Simulation summary

At the HSE06 on r2SCAN geometries level, an In atom (neighbours O at 2.09, 2.12, 2.15, 2.17 and 2.21 Å; nearest metal Ga at 3.00 Å; 2.11 Å from the defect) at an O vacancy (charge +1; the missing O was bonded to 1 In, 1 Ga and 2 Zn; nearest metals Ga at 1.6 Å, In at 2.1 Å, Zn at 2.5 Å, Zn at 2.5 Å and Zn at 3.7 Å) in non-crystalline InGaZnO4 formed by cooling at 3 kelvin per picosecond (remark: not checked against measurements; a learned potential made the glass; this method's Ga and In couplings were 30 to 70% too small in two measured radicals; the isotropic part lacks core polarization; this form is never the stable one in HSE06) shows an isotropic ¹¹⁵In hyperfine coupling of 328 MHz, a principal ¹¹⁵In hyperfine value (smallest in size) of 307 MHz, a principal ¹¹⁵In hyperfine value (middle in size) of 308 MHz and a principal ¹¹⁵In hyperfine value (largest in size) of 371 MHz.
At the LAK on r2SCAN geometries level, an In atom (neighbours O at 2.11, 2.12, 2.16, 2.18, 2.27 and 2.54 Å; nearest metal In at 3.21 Å; 4.76 Å from the defect) at an O vacancy (charge +1; the missing O was bonded to 1 In and 2 Ga; nearest metals Ga at 1.9 Å, Ga at 2.0 Å, In at 2.5 Å, In at 2.9 Å and Ga at 3.2 Å) in amorphous In-Ga oxide (In:Ga = 1:1) (remark: not checked against measurements; a learned potential made the glass; it may ionize in a larger cell; the isotropic part lacks core polarization; this form is never the stable one in HSE06) shows an isotropic ¹¹⁵In hyperfine coupling of 134 MHz, a principal ¹¹⁵In hyperfine value (smallest in size) of 129 MHz, a principal ¹¹⁵In hyperfine value (middle in size) of 130 MHz and a principal ¹¹⁵In hyperfine value (largest in size) of 143 MHz.
According to HSE06 on r2SCAN geometries, an In atom (neighbours O at 2.06, 2.07, 2.08, 2.13 and 2.50 Å; nearest metal Ga at 3.11 Å; 2.34 Å from the defect) at an O vacancy (charge +1; the missing O was bonded to 3 In and 1 Zn; nearest metals In at 2.0 Å, Zn at 2.1 Å, In at 2.3 Å, In at 2.3 Å and In at 3.7 Å) in amorphous mixed oxide of indium, gallium and zinc in the atomic proportions 2:1:1 (remark: not checked against measurements; a learned potential made the glass; it may ionize in a larger cell; this method's Ga and In couplings were 30 to 70% too small in two measured radicals; the isotropic part lacks core polarization; this form is never the stable one in HSE06) has an isotropic ¹¹⁵In hyperfine coupling of 317 MHz, a principal ¹¹⁵In hyperfine value (smallest in size) of 306 MHz, a principal ¹¹⁵In hyperfine value (middle in size) of 307 MHz and a principal ¹¹⁵In hyperfine value (largest in size) of 337 MHz.
At the HSE06 on r2SCAN geometries level, an In atom (neighbours O at 2.04, 2.09, 2.10, 2.19 and 2.28 Å; nearest metal Ga at 3.10 Å; 5.02 Å from the defect) at an O vacancy holding one H (charge 0; as H on metal; the missing O was bonded to 3 Ga; nearest metals Ga at 1.8 Å, Ga at 1.8 Å, Ga at 2.0 Å, Ga at 3.5 Å and Zn at 3.5 Å) in amorphous mixed oxide of indium, gallium and zinc in the atomic proportions 1:3:2 (remark: not checked against measurements; a learned potential made the glass; it may ionize in a larger cell; this method's Ga and In couplings were 30 to 70% too small in two measured radicals; the isotropic part lacks core polarization; this form is never the stable one in HSE06) shows an isotropic ¹¹⁵In hyperfine coupling of 180 MHz, a principal ¹¹⁵In hyperfine value (smallest in size) of 176 MHz, a principal ¹¹⁵In hyperfine value (middle in size) of 177 MHz and a principal ¹¹⁵In hyperfine value (largest in size) of 187 MHz.